Simulation summary

* free-standing hexagonal BN monolayer with one B atom replaced by Pb: dielectric-dependent range-separated hybrid r²SCAN (remark: the conduction band edge is a weakly bound state; such values missed their lab check) transition level ε(+/0) measured down from the CBM 6.56 eV, transition level ε(0/−) measured down from the CBM 4.42 eV